Simulation summary

Ru4Ta5Y in #123 by r2SCAN → volume 17.1 Å³ per atom